Task: estimate the GGA-PBEsol result for Mg$_3$Pd in P6$_3$/mmc.
Answer: density of states within about 0.2 eV of the Fermi level 0.450 states/eV per atom

Task: estimate the r2SCAN+rVV10+SOC result for the (010) surface plane of Pb$_4$Cd$_2$S$_3$Se$_3$ in C2/m (12.4 Å slab) (remark: doubtful: it includes the strain energy of another functional's geometry).
Answer: surface energy 0.4 J/m2

Task: estimate the HSE result for SrLaAgS2Te in Cmcm.
Answer: calculated widest gap near the Fermi level 1.827 eV and calculated gap between filled and empty levels 1.827 eV

Task: estimate the optB88-vdW result for the (110) surface of Rb2Te5 in C2/m (6.7 Å film).
Answer: calculated smallest direct gap 1.155 eV

Task: estimate the vdW-DF result for a Si atom occupying a N lattice site in AgH$_4$WNS$_4$ in I$\bar{4}$ (1 out of 4) (remark: doubtful: it includes the strain energy of another functional's geometry).
Answer: substitution energy 3.0 eV

Task: estimate the PET-OMat-S (machine-learned potential) result for the (110) surface plane of TiSnS$_2$Se$_2$ in Imm2 (10.2 Å slab).
Answer: surface energy 0.2 J/m2

Q: What does HSE give for a film, in (100) orientation, of TiPt$_8$ (≈8 Å thick, Pt → Pd substitution at the outermost Pt sites)?
A: The work function is 4.7 eV.

Q: What does r2SCAN+SOC give for the neutral Zn vacancy (4-fold site) in Sr$_2$Au$_4$AgZn$_3$ in P$\bar{4}$m2 (30-atom cell, chemical potentials of the pure elements) (remark: doubtful: it includes the strain energy of another functional's geometry)?
A: The formation energy is 0.8 eV.

Task: estimate the HSE result for a S atom occupying a N lattice site (next to 1 Cr, 1 Ti and 4 W) in TiWCr$_2$N$_2$ in P4mm (1 out of 8).
Answer: density of states within about 0.4 eV of the Fermi level 0.315 states/eV per atom

As measured, TaN (phase not stated) has a work function of 4.3 eV (film, approximate, gate metal).
Q: What does r²SCAN give for the (11$\bar{2}$0) surface plane of θ-TaN in P$\bar{6}$m2 (4.4 Å slab)?
A: The work function is 4.3 eV.

Q: What does LDA give for the (001) surface plane of WPd$_4$ in I4/m (3.8 Å slab)?
A: The work function is 5.4 eV.

Task: estimate the PET-OMat-S (machine-learned potential) result for Fe$_2$Ge$_8$As$_3$P$_5$ in P1.
Answer: formation energy -0.1 eV/atom

Q: What does GGA-PBEsol give for RuFeIr$_4$ in Pmmm?
A: The density of states within about 0.4 eV of the Fermi level is 1.008 states/eV per atom, the spin polarisation near the Fermi level is -0.56 % and the largest spin moment on one atom is 2.137 μB.

Q: What does SevenNet-l3i5 (machine-learned potential) give for Sc$_2$SiGeO$_7$ in Imma (remark: doubtful: the cell and its end members may not have kept one structure)?
A: The energy of mixing from Sc2Si2O7 and Sc2Ge2O7 in the Fd-3m structure is 1.560 meV/atom.

Q: What does GGA-PBEsol give for a Nb atom occupying a Ni lattice site in Ti$_2$Ni in Fd$\bar{3}$m (1 out of 8)?
A: The density of states within about 0.4 eV of the Fermi level is 1.256 states/eV per atom.

Q: What does GGA-PBEsol give for Ag$_2$GaBO$_4$ in I$\bar{4}$?
A: The formation energy is -1.3 eV/atom.